orthorhombic aluminium niobate (space group Pbcn, No. 60) by HSE06 → calculated band gap Eg 4.25 eV
monoclinic La2PdIrO6 (space group C2/m, No. 12) by r2SCAN → mass density 8.28 g/cm3, E_hull (compound itself excluded from the hull) 76 meV/atom, cohesive energy of the solid 5.84 eV atom⁻¹
monoclinic WB2O5 (space group P2_1/c, No. 14) by r2SCAN → ΔEf -2.13 eV atom⁻¹
K4LiTi5F20 (space group Cmmm) by r²SCAN+U → ΔEf -3.50 eV atom⁻¹
NbMnGe (space group P-62m) by PBEsol → ΔEf -0.39 eV atom⁻¹
triclinic Cu5Te2F (space group P1, No. 1) by r²SCAN+rVV10 → mass density 7.20 g/cm3, E_hull (compound itself excluded from the hull) 34 meV/atom, cohesive energy of the solid 3.68 eV atom⁻¹, density of states at the Fermi level 0.21 per eV per atom
tetragonal Gd3Ni2Pb (space group I4cm, No. 108) by r2SCAN (remark: the magnetic order is undecided) → total magnetic moment per atom 0.00 Bohr magnetons per atom
monoclinic Y4MnFe2GaO12 (space group P2_1/c, No. 14) by r2SCAN → bulk modulus B 187 GPa
monoclinic MoAu3P2 (space group P2_1, No. 4) by r²SCAN+rVV10 → total magnetic moment per atom 0.00 Bohr magnetons per atom
monoclinic ordered CrSe1.5S0.5 (space group Pm, No. 6) by r²SCAN+rVV10 → cell volume per atom 19.6 Å³ per atom
monoclinic GeV2S5 (space group C2, No. 5) by r²SCAN+rVV10 → mass density 3.37 g/cm3, E_hull (compound itself excluded from the hull) 39 meV/atom, cohesive energy of the solid 4.56 eV atom⁻¹
orthorhombic Lu3Be2Si3 (space group Cmcm, No. 63) by r2SCAN → cell volume per atom 16.8 Å³ per atom
Ta2Fe6C (space group I4/mmm), (103) surface by r2SCAN → vacuum work function 3.77 eV
monoclinic Ni3ZrO5 (space group Pc, No. 7) by r²SCAN+U → total magnetic moment per atom 0.00 Bohr magnetons per atom
triplite-type lithium iron fluorosulphate by r²SCAN+U → total magnetic moment per atom 0.00 Bohr magnetons per atom
Cu2C3S3 (space group P-1) by r2SCAN → total magnetic moment per atom 0.00 Bohr magnetons per atom